When an ordered alloy with boron at a site fraction x = 1/8 on the indium sublattice of InP (indium phosphide) (space group #216) (charge-neutral In$_{7}$BP$_{8}$ cell with F$\bar{4}$3m symmetry, under [111] uniaxial tensile stress, remaining stresses zero) is calculated with r2SCAN (remark: the structure may change to another form before the highest stress), the shortest B-P distance (among the unstrained crystal's neighbours, at the highest stress) is 1.99 Å, the longest B-P distance (among the unstrained crystal's neighbours, at the highest stress) is 4.15 Å, the shortest In-P distance (among the unstrained crystal's neighbours, at the highest stress) is 2.46 Å and the longest In-P distance (among the unstrained crystal's neighbours, at the highest stress) is 3.03 Å.